DFT results

According to DFT (PBEsol), La substituting for Ba in BaZn2 (Imma) (1 in 8) has a substitution energy of -0.3 eV.
According to SevenNet-l3i5 (machine-learned potential), a substitutional Mn impurity at the Pt site in A15 PtNb$_{3}$ (Pm$\bar{3}$n) (1 in every 8 substituted) has a substitution energy of 1.5 eV.
At the r2SCAN+SOC level, a substitutional Sb impurity at the Te site in a sheet of Hf$_{2}$S$_{3}$Te (1 in every 6 substituted) (remark: doubtful: it includes the strain energy of another functional's geometry) shows a substitution energy of 1.7 eV.
According to r2SCAN+SOC, a substitutional Ca impurity at the Mg site (site 3 of 3) in In$_{4}$Mg$_{9}$ (I4/m) (1 in every 27 substituted) (remark: doubtful: it includes the strain energy of another functional's geometry) has a substitution energy of -0.3 eV.